DFT results

L12 Mn3Sb | r²SCAN | energy of formation: -0.1 eV/atom
orthorhombic CoZnB [Cmcm] | r²SCAN | energy of formation: -0.2 eV/atom
cubic Cs3As7 [F-43m] | HSE06 | energy of formation: -0.3 eV/atom
trigonal NiHfTe4 [P-3m1] | r²SCAN+rVV10 | energy of formation: -0.6 eV/atom
BaCaLaF7 [P21/c], no spin | r²SCAN+U | energy of formation: -4.3 eV/atom
triclinic LaCo2AlO5 [P1] | r²SCAN+U | energy of formation: -2.6 eV/atom
tetragonal LaAl4 [I4/mmm] | r²SCAN | energy of formation: -0.4 eV/atom; vs experiment: LaAl4 (phase not stated): formation enthalpy = -42.2 kcal/mol, or -0.366 eV/atom (298 K)
orthorhombic Cs2KLi2I5 [Pnma] | r²SCAN | energy of formation: -1.6 eV/atom
HBO2 [P212121] | r²SCAN+rVV10 | energy of formation: -2.0 eV/atom; vs experiment: HBO2 (phase not stated): formation enthalpy = -794.25 kJ/mol (298.15 K)
tetragonal CaCoCH [P42/mmc] | r²SCAN | energy of formation: 0.0 eV/atom
orthorhombic Mn4HTe2Br3 [P2221] | r²SCAN+rVV10 | energy of formation: -0.7 eV/atom
monoclinic Bi2ZnFe2O7 [P21] | r²SCAN+rVV10 | energy of formation: -1.5 eV/atom
triclinic Li2CrSi4O10 [P-1] | r²SCAN+U+rVV10 | energy of formation: -2.8 eV/atom
PbAuInO5 [P212121] | r²SCAN+rVV10 | energy of formation: -1.1 eV/atom
rhombohedral TaB6 [R-3m] | r²SCAN | energy of formation: -0.3 eV/atom
monoclinic ScSnSbS5 [P21/m] | r²SCAN+rVV10 | energy of formation: -1.0 eV/atom
rhombohedral BaLaCoRuO6 [R3] | r²SCAN+U | energy of formation: -2.4 eV/atom
monoclinic Ca3NbO5 [C2/m] | r²SCAN | energy of formation: -3.0 eV/atom
monoclinic CoF4 [P21/c] | r²SCAN+U | energy of formation: -1.7 eV/atom
orthorhombic Zr2ON2 [Immm] | r²SCAN | energy of formation: -2.3 eV/atom
rhombohedral AlTi2N3 [R3m] | r²SCAN | energy of formation: -1.7 eV/atom
trigonal NiZnAsBr [P3m1] | r²SCAN+rVV10 | energy of formation: -0.5 eV/atom
tetragonal RaCdO2 [I4/mcm] | r²SCAN | energy of formation: -1.8 eV/atom
Zn3Sb2As4 [P21/c] | r²SCAN | energy of formation: -0.2 eV/atom
tetragonal Re2RuZn2P3 [I4mm] | r²SCAN+rVV10 | energy of formation: -0.2 eV/atom
monoclinic Cu2PdO3 [C2/c] | r²SCAN+U | energy of formation: -0.8 eV/atom
orthorhombic BaZnO [Cmcm] | r²SCAN | energy of formation: -1.7 eV/atom
triclinic NiWSiO6 [P1] | r²SCAN+U | energy of formation: -2.3 eV/atom
cubic Ba4Zn5Ge29 [F-43m] | r²SCAN | energy of formation: -0.1 eV/atom
orthorhombic TiRu2P3 [Pnma] | r²SCAN+rVV10 | energy of formation: -0.8 eV/atom
GdNbSiN4 [C2/c] | r²SCAN+rVV10 | energy of formation: -1.4 eV/atom
monoclinic BiCu(CO3)2 [P21] | r²SCAN | energy of formation: -1.2 eV/atom